Calculated properties

We ran DFT-r2SCAN on monoclinic Ag1 Cd1 In1 Se3 [Cm] and found that its frequency of the lowest Γ-point optical mode (negative values denote imaginary frequencies) is 26.09 cm-1.

We ran DFT-PBEsol on trigonal Mg1 S2 Se1 Zn2 [P3m1] ((0001)-plane biaxial strain: -1%) and found that its frequency of the lowest Γ-point optical mode (negative values denote imaginary frequencies) is 48.26 cm-1, its isotropic average of the lattice thermal conductivity tensor at 300 K is 13.12 W m-1 K-1, its lattice contribution to the thermal conductivity normal to the c axis at 300 K is 14.58 W m-1 K-1, its κL along the c axis at 300 K is 10.21 W m-1 K-1 and its lattice thermal conductivity (κxx + κyy + κzz)/3 at 300 K with one isotope per element is 13.80 W m-1 K-1.

We ran DFT-r2SCAN on Nb2PbC [P63/mmc] and found that its frequency of the lowest Γ-point optical mode (negative values denote imaginary frequencies) is 51.07 cm-1.

We ran PET-OMAD-S (machine-learned potential) on TiIrCu [Cmcm] (at 2.5 GPa) and found that its frequency of the lowest Γ-point optical mode (negative values denote imaginary frequencies) is 37.90 cm-1.

We ran DFT-PBEsol on tetragonal Ge3 Pt1 Y1 [I4mm] and found that its frequency of the lowest Γ-point optical mode (negative values denote imaginary frequencies) is 54.34 cm-1, its 300 K lattice-scattering resistivity in the basal plane is 35.52 μΩ-cm, its 300 K lattice-scattering resistivity along c is 98.58 μΩ-cm, its total EPC strength λ is 0.808 and its electron MFP at 300 K is 4.489 nm.

When monoclinic Ge2 O5 Zn3 [Cm] is calculated with DFT-HSE06, the frequency of the lowest Γ-point optical mode (negative values denote imaginary frequencies) is 56.83 cm-1.

When tetragonal Ga3 Ru1 Sr1 [I4mm] is calculated with DFT-PBEsol, the frequency of the lowest Γ-point optical mode (negative values denote imaginary frequencies) is 85.18 cm-1, the 300 K lattice-scattering resistivity in the basal plane is 30.96 μΩ-cm, the 300 K lattice-scattering resistivity along c is 52.86 μΩ-cm, the total EPC strength λ is 0.574 and the electron MFP at 300 K is 4.772 nm.

When trigonal Cr1 Cu2 O2 [P-3m1] is calculated with DFT-r2SCAN (remark: not the ground state), the frequency of the lowest Γ-point optical mode (negative values denote imaginary frequencies) is 69.98 cm-1.